Simulation summary

| compound | theory | d_TS(Ta-C), breaking bond [Å] | abs(ν_imag) at the TS, rigid slab [cm-1] | net charge on the adsorbate at the saddle point (Bader partitioning) [e] | change in forward activation energy on including zero-point energy [eV] |
|---|---|---|---|---|---|
| Ta(CH₂)(CH₃)* decomposition to Ta(CH₃)* and CH₂* over the N-terminated (10-11) facet of epsilon-TaN | rev-vdW-DF2 | 3.21 | 97 | -0.02 | -0.04 |